Computed values

a single Ir adatom on a free monolayer of MoS2, with one top S in 16 missing, unreacted with the surface by rev-vdW-DF2 (remark: the same calculation in r2SCAN+rVV10 missed its lab check) -> energy gain on adsorption of an isolated atom, E(slab) + E(free atom) − E(adatom/slab) 5.64 eV
intermediate minimum on the reaction profile for Ge–Si scission by NH2O⁻ in the water-solvated SiGe model cluster GeH2(SiH3)-SiH3, 3 further explicit waters, etchant at 1 mol/L, direct path with no adduct; at this point: with the bond broken and a new group on the center by B3LYP-D4/C-PCM -> germanium–silicon separation along the bond to the leaving group 3.807 Å, Ge–O bond distance (new bond) 1.866 Å, angle between the newly bound group and the leaving group at the reaction center 164 degrees
wurtzite-structure AlN containing 8.33 at.% zinc and 8.33 at.% silicon relative to total cations, (0001) film, in-plane biaxial strain -1%, a single quasi-random Al40Zn4Si4N48 configuration by PBEsol (remark: not checked against measurements) -> longitudinal wave velocity along the c axis at constant electric displacement 10.57 km/s
a-SiO2 (4.1 Si-CH3/nm²), etch step (*O)3Si(CH3) + HF(g) + NH3(g) → (*O)2SiF(CH3) + *OH + NH3(g) (HF breaking the Si-O back bond, with NH3 as the proton's relay), Si site with initial Si-O bond lengths of 1.62, 1.64 and 1.67 Å and Si-C of 1.85 Å, cleavage of the 1.62 Å bond, 1.45 nm² surface cell by HSE06-D3(BJ)//r2SCAN+rVV10 (remark: not checked against measurements; a better way to the gas may need less; may include the release of crowding strain; one patch of a glass that a learned potential made; one site of one small amorphous model) -> desorption energy of the gas-phase product 0.52 eV